## (11-20) slab in vacuum with 10 cation layers cleaved from bulk wurtzite GaN (space group P6_3mc), HCl uptake: 1 per 29 Å² per face
r²SCAN+rVV10 results
remark: not checked against measurements; sensitive to the arrangement of H; the k-mesh can miss a band edge
electron affinity E_vac − EC (bulk EC, avg. of both faces): 4.91 eV

## bixbyite In2O3, Na_In center, at the 24d position, 6 × O at ⟨d⟩ = 2.19 Å
DD-RSH-CAM results
remark: this charge state isn't settled
nearest-neighbour distance dNN of Na (neighbour: O), charge 0: 2.23 Å
distance of the Na atom from the lattice site, charge 0: 0.19 Å
nearest-neighbour distance dNN of Na (neighbour: O), charge -2: 2.27 Å
distance of the Na atom from the lattice site, charge -2: 0.02 Å

## Nb1 P1 (I4_1md), free-standing 1.17 nm thick (100) film, number of atomic layers: 7, T: 300 K, transport axis: [010]
RPBE on rescaled r²SCAN geometries results
remark: not checked against measurements; functionals differ widely on its moments
ballistic electrical conductance per unit transverse length: 3.58 G₀/nm
area-specific ballistic conductance G_bal/A: 0.235 ×10¹⁵ S/m²
(G_bal/A)/(G_bal/A)_bulk: 3.79
conductivity relative to bulk at the same constant relaxation time: 1.78
ratio of majority-spin to total ballistic conductance: 60 %

## decomposition of adsorbed SiClN(C(CH3)(NCH(CH3)2))(CH(CH3)2) to adsorbed SiN(C(CH3)(NCH(CH3)2))(CH(CH3)2) and an adsorbed chlorine atom on the Co/Si-terminated (100) surface of CoSi
rev-vdW-DF2 results
remark: this method missed its lab check
activation energy (Ea) relative to the adsorbed reactant state: 0.32 eV

## adsorbate-free W(110), Si atom (in H7NSi3; bonded to 2 H and N, and to 2 W of the surface; Si-N 1.83 Å, Si-surface W 2.51 to 2.70 Å) of reacted trisilylamine (split into H8NSi3 (on W) and H (on W)), adsorbed at an areal density of 0.88/nm²
r²SCAN on r²SCAN+rVV10 geometries results
remark: other products may be lower
atoms-in-molecules (AIM) charge on Si in the ground state: 1.68 e
atoms-in-molecules (AIM) charge on Si with the core vacancy present and its charge counted: 0.89 e
Bader electron gain ΔN of the adsorbate in response to core ionization (overestimates the transferred charge): 1.07

## interstitial O at the asymmetric 53° (12 -10 -2 3)/(-4 -6 10 13) grain boundary in hcp Ru, site ranked 47 of 161 by stability with a machine-learned interatomic potential (1 = most stable), 0.77 solute atoms/nm²
LAK + Landauer transport results
remark: the same calculation in r2SCAN missed its lab check on pure metals' clean boundaries
ΔγGB (specific resistance change from the clean GB): 0.050 fΩ m²
RA product: 0.846 fΩ m²
mean electron reflection probability for incidence from the (12 -10 -2 3) grain: 53.8 %
mean electron reflection probability for incidence from the (-4 -6 10 13) grain: 60.8 %
Landauer G/A: 0.6779 ×10¹⁵ S/m²

## Σ15 (5-12)[11-2] symmetric tilt grain boundary in fluorite NiSi2
RPBE results
remark: not checked against measurements
GB energy: 0.875 J/m²

## gas-phase reaction cyclo[CH(SiH3)CHCHCHCH] → Cp + SiH3
a collision-limit estimate on ωB97M-V//PBE0-D3(BJ) with Lindemann falloff results
remark: not checked against measurements
decadic logarithm of the maximum rate coefficient in s⁻¹ at 300 °C in 100 Pa of N2: -8.4

## (101) surface of α-cristobalite SiO2 with a single-silanol density of 4.9 nm⁻², C atom (in C8H21HfN2O2; bonded to 3 H and N; one of 2 alike) of the adsorbed product of the step O-Hf(NEtMe)3* + glycol → O-Hf(NEtMe)2(OCH2CH2OH)* + HNEtMe (earlier: Hf(NEtMe)4 binds at O-H and loses NEtMe as HNEtMe), adsorbed at an areal density of 0.61/nm²
HSE06 ΔSCF on r²SCAN+rVV10 geometries results
remark: its lab check passed, but had no case like this; the product may have lower forms
C 1s BE (vs. E_vac of the adsorbate-free surface, one-point calibration to experiment): 290.93 eV

## nonpolar o-phase (Pbcn) HfO2 (001) film with 6 layers of metal ions and vacuum on both sides, Miller indices referred to a 4.9 × 5.7 × 5.2 Å cell, 2 H2O adsorbed per 28 Å² surface cell on each side
one-shot HSE06 on r²SCAN+rVV10 orbitals and geometries results
remark: not checked against measurements; sensitive to the arrangement of H; the k-mesh can miss a band edge
electron affinity E_vac − EC (bulk EC, avg. of both faces): 1.27 eV

## bond scission step SiClN(C(CH3)(NCH3))(CH3)* → SiN(C(CH3)(NCH3))(CH3)* + Cl* on the Si termination of CoSi2(111)
rev-vdW-DF2 results
r(Si···Cl) of the scissile bond in the transition structure: 2.86 Å
imaginary frequency of the transition state (magnitude, rigid slab): 78 1/cm
total net Bader charge of the adsorbed species in the TS geometry: -0.52 e
ZPE(TS) − ZPE(reactant state): -0.02 eV

## the aqueous oxidation of the Si-H bond of Si(SiH3)3-H (a cluster model of silicon) by H2O2, 3 further explicit waters, etchant at 1 mol/L, an alternative to the lowest path found, one-step oxidation
PBE0-D3(BJ)/SMD//B3LYP-D4 results
remark: this method missed its lab check; a closed shell was kept, though an open one is lower
free energy of activation ΔG_act (25 °C, max. rise from reactants or any prior minimum): 141.9 kJ/mol